Simulation summary

At the PBEsol level, AlCuSTe [Cc, no. 9] shows a bulk elastic modulus of 72 GPa.